Nd7Fe4B9 (space group C2/m); GGA-PBE; formation enthalpy: 0.0 eV per atom
Y2GaPb2As (space group Amm2); PET-MAD-S 1.6 (machine-learned potential); formation enthalpy: -0.7 eV per atom
Sn7PbO8 (space group Cm); rev-vdW-DF2; formation enthalpy: -1.3 eV per atom
Fe3NiB2 (space group Cmcm); PET-OMat-S (machine-learned potential); formation enthalpy: -0.3 eV per atom